Simulation summary

BaAl4O7 (No. 31), magnesium on the aluminum site, Wyckoff position 4b at (0.25, 0.18, 0.47) by HSE06 (remark: further charges may be stable) => ε(+1/-1) − Ev 1.21 eV, Ec − ε(+1/-1) 4.84 eV
C20H14N2O2 (No. 2), fluorine on the oxygen site, lattice site 2i, frac. coords [0.41, 0.47, 0.73] by r²SCAN+rVV10 with HSE06 band edges (remark: further charges may be stable) => ε(+1/0) − Ev 1.55 eV, Ec − ε(+1/0) 1.06 eV
rock-salt magnesium sulfide (No. 225), phosphorus on the sulfur site by DD-RSH-CAM (remark: further charges may be stable) => ε(+3/+1) − Ev 1.18 eV, Ec − ε(+3/+1) 3.27 eV, ε(+1/0) − Ev 1.30 eV, Ec − ε(+1/0) 3.15 eV, ε(0/-1) − Ev 1.66 eV, Ec − ε(0/-1) 2.79 eV
Cs(NH3)NH2 (No. 62), lithium at an interstitial site by HSE06 => ε(+1/0) − Ev 3.81 eV, Ec − ε(+1/0) 0.12 eV
C9H7AgN2 (No. 4), missing hydrogen atom, 2a (0.45, 0.34, 0.78) by r²SCAN+rVV10 with HSE06 band edges => ε(0/-1) − Ev 2.87 eV, Ec − ε(0/-1) 0.90 eV
germanium diphosphide (GeP2) (No. 55), oxygen on the phosphorus site, 4h site at (0.05, 0.9, 0.5) by r²SCAN+rVV10 with HSE06 band edges (remark: further charges may be stable) => ε(+1/-1) − Ev 0.89 eV, Ec − ε(+1/-1) 0.75 eV
AuAlSe2 (No. 72), magnesium on the aluminum site by r²SCAN+rVV10 with HSE06 band edges => ε(0/-1) − Ev 0.07 eV, Ec − ε(0/-1) 1.97 eV
magnesium germanium nitride (MgGeN2) (No. 8), missing nitrogen atom, 2a (0.44, 0, 0.8) by r²SCAN with HSE06 band edges (remark: further charges may be stable) => ε(+1/0) − Ev 2.54 eV, Ec − ε(+1/0) 0.22 eV
B-Ta2O5 (C2/c), Na on Ta's site by r²SCAN with HSE06 band edges => ε(0/-1) − Ev 1.69 eV, Ec − ε(0/-1) 3.00 eV
BiAl2Se4 (No. 126), iodine on the selenium site by HSE06 => ε(+1/-1) − Ev 2.33 eV, Ec − ε(+1/-1) 0.69 eV
SI2O6 (C2/c), interstitial Cu by r²SCAN+rVV10 with HSE06 band edges (remark: further charges may be stable) => ε(+2/+1) − Ev 1.57 eV, Ec − ε(+2/+1) 1.51 eV
zinc-blende SiGe, complex of boron on the germanium site and a missing germanium atom, ordered mixed crystal by HSE06 (remark: B_Ge–v_Ge(0) can rearrange into a lower defect; B_Ge–v_Ge(-1) can rearrange into a lower defect) => ε(0/-1) − Ev 0.45 eV, Ec − ε(0/-1) 0.65 eV
HZO (HfZrO4) (No. 7), complex of tungsten on the hafnium site and a missing hafnium atom, ordered mixed crystal by r2SCAN (remark: W_Hf–v_Hf(-4) may not be converged; W_Hf–v_Hf(-5) may not be converged; W_Hf–v_Hf can rearrange into a lower defect; a level of W_Hf–v_Hf may be missing) => ε(-4/-5) − Ev 4.40 eV
CaY2ZrO6 (No. 146), cobalt on the zirconium site by HSE06 (remark: further charges may be stable) => ε(-1/-2) − Ev 2.76 eV, Ec − ε(-1/-2) 3.47 eV, ε(-2/-3) − Ev 5.83 eV, Ec − ε(-2/-3) 0.40 eV
Si2N2O (Cmc21), O on N's site next to a vacancy of N by PBE0 (remark: O_N–v_N(+4) can rearrange into a lower defect; O_N–v_N(+4) may not be converged; at or just beyond a band edge in HSE06) => ε(+4/+2) − Ev 0.19 eV, Ec − ε(+4/+2) 7.17 eV
alpha-Al2O3 (R-3c), C on Al's site next to Si on Al's site by PBE0 (remark: C_Al–Si_Al(-2) has rearranged away from the named sites; the host may rearrange around C_Al–Si_Al(-2); C_Al–Si_Al(-3) has rearranged away from the named sites; the host may rearrange around C_Al–Si_Al(-3)) => ε(-2/-3) − Ev 6.38 eV